Calculated properties

trigonal ZnSiN2 (zinc silicon nitride) (P3m1, trigonal), +2% biaxial strain parallel to (0001) | PET-OMat-S (machine-learned potential) | energy relative to the unstrained cell 9.594 meV/atom | mean in-plane stress, positive in tension 7.074 GPa
löllingite (iron diarsenide), uniaxial strain ε = +3% along [100] | PET-MAD-S 1.6 (machine-learned potential) | energy relative to the unstrained cell 10.87 meV/atom | uniaxial stress, positive in tension 7.845 GPa
zinc-blende InP (F-43m), -1.5% biaxial strain in the (001) plane | Vashishta (force field) | energy relative to the unstrained cell 3.471 meV/atom | mean in-plane stress, positive in tension -1.485 GPa
graphite (C) (P63/mmc), +0.5% biaxial strain in the (0001) plane | r2SCAN+rVV10 | energy relative to the unstrained cell 1.632 meV/atom | mean in-plane stress, positive in tension 6.311 GPa
alpha-zirconium, uniaxial strain ε = +1.2% along [11-20] | MEAM (force field) | energy relative to the unstrained cell 1.083 meV/atom | uniaxial stress, positive in tension 1.231 GPa
orthorhombic GeSi (Pmma, orthorhombic), -1% biaxial strain parallel to (001) | DFT (r2SCAN) | energy relative to the unstrained cell 2.358 meV/atom | mean in-plane stress, positive in tension -1.689 GPa
bcc vanadium, uniaxial strain ε = +0.5% along [001] | MEAM (force field) | energy relative to the unstrained cell 0.163 meV/atom | uniaxial stress, positive in tension 0.744 GPa
SrGaSnH (P3m1), +1.5% uniaxial strain along [0001] | PBE+D3 | energy relative to the unstrained cell 0.730 meV/atom | uniaxial stress, positive in tension 0.695 GPa
Mg3Sb2 (P-3m1), -2% uniaxial strain along [11-20] | DFT-PBEsol | energy relative to the unstrained cell 1.758 meV/atom | uniaxial stress, positive in tension -1.106 GPa
chalcopyrite-type LiN2P, +2% strain along [100], no Poisson relaxation | AM05 | energy relative to the unstrained cell 2.755 meV/atom | uniaxial stress, positive in tension 5.158 GPa
cuprite cuprous oxide, +1.5% biaxial strain parallel to (001) | PET-OMat-S (machine-learned potential) | energy relative to the unstrained cell -0.419 meV/atom | mean in-plane stress, positive in tension -0.229 GPa
ZnO (F-43m), +2.4% uniaxial strain along [110] | MACE-MPA-0 (machine-learned potential) | energy relative to the unstrained cell 2.470 meV/atom | uniaxial stress, positive in tension 2.626 GPa